{"formula": "bare Si0.5Ge0.5(100), with buckled dimers (p(2×2))", "case": "one impact of a neutral 35 eV Ar atom, incident along the normal, on a line that passes 0.80 Å from Ge at the top and 1.81 Å from Ge 1.5 Å below the top, slab at 0 K, depths below the host's highest atom, negative above it", "xc": "r2SCAN molecular dynamics", "remark": "one trajectory, not a mean", "kinetic energy of the substrate at t = 1 fs [eV]": 0.00, "kinetic energy of the substrate at t = 6 fs [eV]": 0.00, "kinetic energy of the substrate at t = 11 fs [eV]": 0.00, "kinetic energy of the substrate at t = 16.2 fs [eV]": 0.07, "kinetic energy of the substrate at t = 21.8 fs [eV]": 1.95, "kinetic energy of the substrate at t = 23.1 fs [eV]": 3.83}
{"formula": "OH/NH-terminated β-Si3N4(0001) (6.0 and 6.0 nm⁻², respectively)", "case": "one impact of a neutral 50 eV Ar atom, normal incidence, trajectory passing 1.51 Å from a H atom 1.1 Å above the top and 0.44 Å from a H atom 0.5 Å above the top, slab at 0 K, depth measured down from the host's highest atom, negative above it", "xc": "r2SCAN molecular dynamics", "remark": "one trajectory, not a mean", "kinetic energy of the substrate at t = 323.1 fs [eV]": 5.90}
{"formula": "hydroxylated monoclinic HfO2(-111), with 2.3 terminal OH and 2.3 bridging OH per nm²", "case": "one impact of a neutral 25 eV Ar atom, incident along the normal, aimed at a point 0.1 Å from the highest Hf atom, on a line that passes 1.78 Å from O 0.7 Å below the top and 0.10 Å from Hf 1.7 Å below the top, slab at 0 K, depths below the host's highest atom, negative above it", "xc": "r2SCAN molecular dynamics", "remark": "the total energy wasn't well conserved; one trajectory, not a mean", "kinetic energy of the substrate at t = 39.7 fs [eV]": 11.96, "kinetic energy of the substrate at t = 48.7 fs [eV]": 11.16, "kinetic energy of the substrate at t = 57.7 fs [eV]": 10.04, "kinetic energy of the substrate at t = 98.2 fs [eV]": 5.64, "kinetic energy of the substrate at t = 503.8 fs [eV]": 4.68}
{"formula": "clean (0001)-oriented ruthenium surface", "case": "one impact of a neutral 75 eV Ar atom, normal impact on a slab at 0 K, aimed 0.1 Å away from the topmost Ru, with a top Ru atom 0.10 Å off the incident axis and another Ru, 2.0 Å deep, 1.48 Å off it, signed depth from the topmost host atom, negative outward", "xc": "r2SCAN molecular dynamics", "remark": "one trajectory, not a mean", "kinetic energy of the substrate at t = 552.4 fs [eV]": 8.76}
{"formula": "clean (110)-oriented molybdenum surface", "case": "one impact of a neutral 35 eV Ar atom, normal incidence, aimed 0.1 Å from the center of the widest gap in the top layer, impact parameters 1.56 and 1.72 Å to two top-layer Mo atoms, slab temperature 0 K, depth measured from the topmost host atom (negative above it)", "xc": "r2SCAN molecular dynamics", "remark": "one trajectory, not a mean", "kinetic energy of the substrate at t = 34.9 fs [eV]": 7.03, "kinetic energy of the substrate at t = 47.7 fs [eV]": 16.04, "kinetic energy of the substrate at t = 71 fs [eV]": 14.75, "kinetic energy of the substrate at t = 103.4 fs [eV]": 11.36, "kinetic energy of the substrate at t = 132.3 fs [eV]": 5.71, "kinetic energy of the substrate at t = 160.6 fs [eV]": 7.57}